DFT results

SG4 predicts that lithium gallium nitride (Li3GaN2) (No. 206) has a hole mass (harmonic mean over directions) of 0.674 m_e.
SCAN+rVV10 predicts that silica (SiO2) (No. 9) ((001) biaxial strain, ε∥ = +1.5%, ε⊥ = 0) (remark: doubtful) has a hole mass (harmonic mean over directions) of 2.080 m_e.